At the r2SCAN+rVV10 level, an S atom (in CH3O2S; bonded to 2 O and C) of reacted MeSO3H (split into CH3O2S (on Ti) and OH (on Ti)) on clean (100)-oriented TiN surface (coverage 0.86 per nm²) (remark: other products may be lower) shows a shortest bond length S-O of 1.53 Å, a longest bond length S-O of 1.54 Å, a bond length S-C of 1.81 Å and a height above the adsorbate-free surface's top heavy atom of 2.9 Å.
According to r2SCAN+rVV10, an S atom (bonded to 3 O and C) of intact adsorbed MeSO3H on bare Mo(110) surface (coverage 0.89 per nm²) (remark: at best metastable, as a reacted form is lower) has a shortest bond length S-O of 1.46 Å, a longest bond length S-O of 1.55 Å, a bond length S-C of 1.75 Å and a height above the adsorbate-free surface's top heavy atom of 3.0 Å.
According to r2SCAN+rVV10, an S atom (bonded to 3 O and C) of intact adsorbed MeSO3H on SiO₂ (amorphous, dried, strained and exposed Si, free OH: 1.4/nm²) (coverage 0.69 per nm²) (remark: one small patch, and a learned potential made the glass; the surface is metastable, as it has a lower form; at best metastable, as a reacted form is lower) has a shortest bond length S-O of 1.42 Å, a longest bond length S-O of 1.55 Å, a bond length S-C of 1.76 Å and a height above the adsorbate-free surface's top heavy atom of 0.9 Å.
At the r2SCAN+rVV10 level, an S atom (in CH3O3S; bonded to 3 O and C) of the adsorbed product of the step OH* + MeSO3H → O3SMe* + H2O on hydroxylated monoclinic ZrO2(-111), with 4.5 bridging OH per nm² (coverage 0.75 per nm²) (remark: the product may have lower forms) shows a shortest bond length S-O of 1.46 Å, a longest bond length S-O of 1.49 Å, a bond length S-C of 1.76 Å and a height above the adsorbate-free surface's top heavy atom of 1.1 Å.